{"formula": "substitutional Al on an Ga site near the amorphous Al₂O₃/amorphous InGaZnO₄ interface", "case": "d_int = 0.4 Å (in a-InGaZnO₄, from interface #1)", "xc": "DFT-HSE06", "remark": "one site in one model; shallow levels aren't counted", "only stable charge state within the gap of amorphous InGaZnO₄ [e]": 0.00}
{"formula": "pristine (111) facet of bixbyite-phase Y₂O₃", "case": "etch step HCl(g) → Cl (on 3 Y) + H (on 1 O) (HCl splitting its H-Cl bond, starting over Y and O), cell area 1.94 nm²", "xc": "r²SCAN+rVV10", "highest occupied level of the slab relative to the vacuum level before reaction [eV]": -5.72, "slab LUMO energy vs. vacuum before the reaction step [eV]": -2.22, "μ⊥(products adsorbed) − μ⊥(initial surface) per cell, positive toward the vacuum [e Å]": -0.06}
{"formula": "*CH₂CHCH₂ → *CH₂CHCH + *H over Co(0001)", "xc": "harmonic transition-state theory on rev-vdW-DF2", "remark": "this method missed its lab check on barriers", "log10(kf/s⁻¹) at 200 °C": 9.0, "log10(kf/s⁻¹) at 300 °C": 9.7, "log10(kf/s⁻¹) at 400 °C": 10.2, "log10(k_rev/s⁻¹) at 300 °C, per site at unit coverages": 8.9}
{"formula": "oxygen vacancy (V_O) close to the interface between amorphous Al₂O₃ and amorphous InGa₃Zn₂O₈", "case": "site in the amorphous Al₂O₃ film, 0.7 Å off interface 1, CN = 3 (Al), electron chemical potential at the a-InGa₃Zn₂O₈ VBM, with respect to O₂ molecules", "xc": "DFT-HSE06", "remark": "one site in one model; not checked against measurements", "defect formation energy in charge state +1 [eV]": 3.09, "defect formation energy in charge state 0 [eV]": 6.43}
{"formula": "Si₃N₄/Si(001) interface with a nearby nitrogen vacancy", "case": "0.3 Å into a-Si₃N₄ from interface 1, 3 Si neighbors, EF = E_VBM(Si), N₂ molecule reference", "xc": "DFT-HSE06", "remark": "one site in one model; the carrier is trapped on other atoms nearby; the defect moves or rebonds away from this site; not converged with the cell's size; not checked against measurements", "defect formation energy in charge state 0 [eV]": 3.04}
{"formula": "Nb2B3", "sg": "Cmcm", "case": "r2SCAN structure, axes c < a < b", "xc": "r²SCAN + Boltzmann transport with a constant mean free path", "remark": "this method missed its lab check; the bands' parts of the mean Hall coefficient nearly cancel, so unequal scattering could change even its sign", "weak-field ordinary Hall coefficient at 295 K with the magnetic field along the a axis [×10⁻¹⁰ m³/C]": -0.502, "ordinary low-field Hall coefficient RH for B ∥ b at 295 K (negative for electrons) [×10⁻¹⁰ m³/C]": -0.111, "ordinary Hall coefficient R0 in the low-field limit (T = 295 K, H ∥ c, negative for electrons) [×10⁻¹⁰ m³/C]": -0.752, "low-field ordinary Hall constant at 295 K, averaged over field directions (positive if hole-like) [×10⁻¹⁰ m³/C]": -0.455}
{"formula": "Al₂O₃(0001) (α phase, bare surface)", "case": "reaction AlCl3* + pyridine(g) → AlCl3(py)* (py = pyridine) at a top Al atom (originally bonded to 3 O), 1.37 nm² supercell", "xc": "rev-vdW-DF2//r²SCAN+rVV10", "remark": "not checked against measurements; a state may be metastable", "reaction energy of ligand uptake [eV]": 1.35}
{"formula": "β-Ga2O3 (C2/m) with Hf on 4.17% of the Ga sites (1.6×10²¹ cm⁻³)", "case": "periodic array of neutral dopants, site beside 6 O, at the undoped r2SCAN lattice, site symmetry m, no spin-orbit coupling", "xc": "TASK on r²SCAN geometries", "remark": "the same calculation in HSE06 missed its lab check", "calculated Eg(charged) − Eg(neutral) for the undoped host with as many extra electrons in jellium [eV]": -0.056, "optical band gap widening (undoped host, same electron concentration, jellium background) [eV]": 1.247, "optical effective mass m*_opt of the dopant-free host with as many extra electrons and a uniform neutralizing background [mₑ]": 0.490, "unscreened Drude plasma energy with the dopants replaced by jellium at the same free-electron density [eV]": 2.11}
{"formula": "hydroxylated m-HfO₂(-111) with terminal and bridging OH coverages of 2.3 and 2.3 nm⁻²", "case": "Cl atom (in ClF, which has no bond to the surface; bonded to F) of reacted ClF3 (split into ClF2 (on Hf) and F (on Hf)), 0.76 nm⁻² coverage", "xc": "r²SCAN ΔSCF on r²SCAN+rVV10 geometries", "remark": "not checked against measurements; other products may be lower; less sure, as electrons probably drifted into a level that the hole pulls down", "ΔEB(Cl 2p3/2) relative to Cl bound to 3 F in ClF₃(g) [eV]": -7.12, "screening contribution to the Cl 2p3/2 binding energy shift with respect to Cl bound to 3 F atoms in gaseous ClF₃ [eV]": -2.17}
{"formula": "ionizing collision of an electron with a free AlFBr molecule producing AlBr + F⁺ + 2e", "xc": "ωB97M-V//ωB97X-D3(BJ)", "remark": "not checked against measurements", "thermochemical threshold at 0 K [eV]": 21.89}
{"formula": "aqueous [AlF2(OH)(H2O)3]", "case": "octahedral, singlet", "xc": "B3LYP-D4/C-PCM with no outer waters", "harmonic wavenumber of the highest-frequency mode [1/cm]": 3846}
{"formula": "*SiHCl₃ → *SiHCl₂ + *Cl over Ru(0001)", "xc": "harmonic transition-state theory on r²SCAN+rVV10//rev-vdW-DF2", "remark": "the same calculation in rev-vdW-DF2 missed its lab check on barriers; it probably has a faster way to split; the saddle is mainly another motion than the bond's breaking; further bonds break past the saddle", "log10(kf/s⁻¹) at 200 °C": 10.6, "log10(kf/s⁻¹) at 300 °C": 10.9, "log10(kf/s⁻¹) at 400 °C": 11.2, "log10(k_rev/s⁻¹) at 300 °C, per site at unit coverages": -15.3, "log10 of the reactive uptake coefficient per gas-surface collision at T = 300 °C": 0.0}